Compound  Symmetry  Functional  Result
KPHSe3  C2/m  r2SCAN+rVV10  nearest-neighbour H–Se distance 1.76 Å; nearest-neighbour P–Se distance 2.13 Å; nearest-neighbour K–Se distance 3.37 Å
triclinic C20H6F10N2O2  P-1  r2SCAN+rVV10  nearest-neighbour H–N distance 1.02 Å; nearest-neighbour C–H distance 1.08 Å; nearest-neighbour C–O distance 1.23 Å; nearest-neighbour C–F distance 1.32 Å; shortest C–C bond length 1.38 Å
orthorhombic RhTe5  Cmmm  r2SCAN+rVV10  nearest-neighbour Rh–Te distance 2.66 Å; shortest Te–Te bond length 2.98 Å
orthorhombic Y2Ir5Zn5  Pmmm  r2SCAN  nearest-neighbour Ir–Zn distance 2.52 Å; shortest Zn–Zn bond length 2.52 Å; nearest-neighbour Y–Zn distance 2.96 Å
tetragonal K2CuAuBr6  I4/mmm  r2SCAN+rVV10  nearest-neighbour Cu–Br distance 2.33 Å; nearest-neighbour Au–Br distance 2.50 Å; nearest-neighbour K–Br distance 3.71 Å
trigonal NaMgScCl6  P-31c  r2SCAN+rVV10  nearest-neighbour Mg–Cl distance 2.49 Å; nearest-neighbour Sc–Cl distance 2.49 Å; nearest-neighbour Na–Cl distance 2.79 Å
PbMo3(BO3)4  C2  r2SCAN+U  nearest-neighbour B–O distance 1.34 Å; nearest-neighbour Mo–O distance 1.99 Å; nearest-neighbour Pb–O distance 2.50 Å
rhombohedral Bi2SeI  R-3m  r2SCAN+rVV10  nearest-neighbour Bi–Se distance 2.86 Å; shortest Bi–Bi bond length 3.01 Å; nearest-neighbour Bi–I distance 3.26 Å
tetragonal Ti8PdSi2Sb4  I-42m  r2SCAN  shortest Si–Si bond length 2.49 Å; nearest-neighbour Ti–Si distance 2.58 Å; nearest-neighbour Pd–Sb distance 2.62 Å
tetragonal MnPt4CuGa2  P4/mmm  r2SCAN  nearest-neighbour Mn–Pt distance 2.66 Å; nearest-neighbour Pt–Cu distance 2.66 Å; nearest-neighbour Pt–Ga distance 2.66 Å
C12H13IN2O4  P21  r2SCAN+rVV10  nearest-neighbour H–O distance 0.98 Å; nearest-neighbour H–N distance 1.01 Å; nearest-neighbour C–H distance 1.08 Å; nearest-neighbour C–O distance 1.26 Å; nearest-neighbour C–N distance 1.33 Å; shortest C–C bond length 1.36 Å
Ru2GaP  P4/mmm  r2SCAN  nearest-neighbour Ru–P distance 2.50 Å; nearest-neighbour Ru–Ga distance 2.62 Å
monoclinic Rb2CuAsO4  P21/m  r2SCAN  nearest-neighbour As–O distance 1.67 Å; nearest-neighbour Cu–O distance 1.82 Å; nearest-neighbour Rb–O distance 2.79 Å
orthorhombic Ba3InP3  Cmce  r2SCAN+rVV10  nearest-neighbour In–P distance 2.58 Å; nearest-neighbour Ba–P distance 3.21 Å
tetragonal VPt6Al  P4/mmm  r2SCAN  shortest Pt–Pt bond length 2.74 Å; nearest-neighbour V–Pt distance 2.74 Å; nearest-neighbour Pt–Al distance 2.75 Å
orthorhombic Sc2RuB6  Pbam  r2SCAN  shortest B–B bond length 1.71 Å; nearest-neighbour Ru–B distance 2.27 Å; nearest-neighbour Sc–B distance 2.47 Å
triclinic Pm6CoCl10  P-1  r2SCAN+rVV10  nearest-neighbour Pm–Co distance 2.58 Å; nearest-neighbour Pm–Cl distance 2.71 Å
orthorhombic LaMgNi2  Pnma  r2SCAN  shortest Ni–Ni bond length 2.33 Å; nearest-neighbour Mg–Ni distance 2.62 Å; nearest-neighbour La–Ni distance 2.96 Å
FrAs2S4  P-1  r2SCAN+rVV10  shortest S–S bond length 2.09 Å; nearest-neighbour As–S distance 2.22 Å; nearest-neighbour Fr–S distance 3.45 Å
orthorhombic ordered Ba0.5Ca0.5Ga2  Immm  r2SCAN  shortest Ga–Ga bond length 2.49 Å; nearest-neighbour Ca–Ga distance 3.45 Å; nearest-neighbour Ba–Ga distance 3.47 Å
tetragonal ordered BaMg0.8Zn0.2  P4/mmm  r2SCAN  nearest-neighbour Ba–Zn distance 3.59 Å; nearest-neighbour Ba–Mg distance 3.76 Å
tetragonal Zr2MoAg  P4/mmm  r2SCAN  nearest-neighbour Zr–Mo distance 2.86 Å; nearest-neighbour Zr–Ag distance 3.02 Å
rhombohedral Pt3Cu4  R-3  r2SCAN  shortest Cu–Cu bond length 2.49 Å; nearest-neighbour Pt–Cu distance 2.57 Å
tetragonal HfZr2Al2  P4/mbm  r2SCAN  shortest Al–Al bond length 2.61 Å; nearest-neighbour Zr–Al distance 2.79 Å; nearest-neighbour Hf–Al distance 3.03 Å